Calculated properties

Formula	Symmetry	System	Functional	Remark	Result	experiment
MnP-type PdSi	Pnma	(001) surface, 9.1 Å film	PBE	doubtful: it includes the strain energy of another functional's geometry	surface formation energy 1.54 J/m²	-
MgO	Fm-3m	(001) surface, 12.6 Å film	PBE+D3(BJ)	-	ionization potential 5.26 eV	MgO (Fm-3m): ionisation energy = 6.7 eV (MIES)
trigonal tellurium(0001) surface	No. 152	4.0 Å slab	PBEsol+SOC	doubtful: it includes the strain energy of another functional's geometry	surface formation energy 0.48 J/m²	-
magnesium zinc oxide (MgZnO2)	No. 8	Zn-site Cu, -1.5% biaxial strain in the (10-10) plane (cubic {211}), 1 in 9 substituted	SevenNet-l3i5 (machine-learned potential)	-	ΔE_sub 2.54 eV	-
scandium yttrium nitride (Sc4Y3N7)	No. 12	neutral F in an interstitial position, 42-atom supercell, referenced to the pure elements	r2SCAN	-	energy of formation -0.64 eV	-
GeRh2Si(100) surface	No. 31	6.4 Å slab	PBE	-	surface formation energy 1.46 J/m²	-
PtAu2Cu9	P-3m1	(0001) surface, 6.4 Å film	PBEsol	-	work function Φ 5.08 eV	-
ReO3-type aluminium fluoride	-	-	HSE06@PBE	-	calculated widest DOS gap near the Fermi level EF 9.757 eV; calculated energy of the lowest unoccupied state relative to the highest occupied state 9.757 eV	AlF3 (R-3c): band gap = 11.0 eV (approximate value)
γ-stannous fluoride(101) surface	No. 92	8.6 Å slab	PET-MAD-S 1.6 (machine-learned potential)	-	surface formation energy 0.15 J/m²	-
antifluorite lithium telluride	-	-	PBEsol	-	calculated smallest valence-to-conduction band gap at the same k-point 3.142 eV	-
NiAs-type CuSn(10-10) surface	-	7.3 Å slab	PBE	-	surface formation energy 0.77 J/m²	-
spinel magnesium orthosilicate	-	neutral F in an interstitial position, 28-atom supercell	HSE06@PBE	doubtful	calculated widest DOS gap near the Fermi level EF 3.535 eV	undoped Mg2SiO4 (forsterite, Pnma): band gap = 7.8 eV
AlAs6Ga7P2	No. 8	-	PET-OMAD-S (machine-learned potential)	-	cell volume per atom 22.1 Å³/atom	-
copper gallium oxide (CuGaO2)	No. 33	neutral vacancy on the O sublattice (site 2 of 2), 32-atom supercell	PBEsol	-	average outward displacement of the defect's nearest neighbors -0.227 Å; largest displacement of a host atom 0.839 Å	-
NiCu	C2/m	(001) surface, 12.6 Å film	r²SCAN+rVV10	doubtful: it includes the strain energy of another functional's geometry	surface formation energy 2.41 J/m²	-
CuPt-ordered AlInP2	-	-	PBE+D3	doubtful: it includes the strain energy of another functional's geometry	formation enthalpy -0.41 eV/atom	-
Mo6PtAl	Pm-3	Au substituting for Pt, 1 in 4	PBEsol	-	D(E) averaged from about 0.4 eV below to about 0.4 eV above EF 0.642 states/eV per atom	-
BST50 (BaSrTi2O6)	No. 107	-	MACE-MPA-0 (machine-learned potential)	-	cell volume per atom 12.9 Å³/atom	-
Ga3BP3Sb	P3m1	-	PBE	-	D(E) averaged from about 0.4 eV below to about 0.4 eV above EF 0.131 states/eV per atom	-
AsB2N	No. 156	-	PBE	-	frequency of the highest optical mode at Γ in the computed cell 937.9 cm-1	-
delafossite CoO2Pt(11-20) surface	-	7.0 Å slab	PBEsol	-	average distance from each atom to its closest neighbor 1.885 Å; z_max − z_min of the slab's atomic positions 5.597 Å; shortest nearest-neighbor distance 1.824 Å	-
ClCsI2Sn	No. 123	-	HSE06	doubtful: it includes the strain energy of another functional's geometry	ΔH_mix relative to CsSnI3 (Pm-3m) and CsSnCl3 (Pm-3m) 2.481 meV per atom	-
sodium cuprate(III) (NaCuO2)	No. 12	-	PBE	-	shortest nearest-neighbor distance 1.851 Å	-
barium tetrafluorostannate (BaSnF4)	No. 129	2D slab, 2 monolayers	PBEsol+D3	-	me* 0.43 m_0	-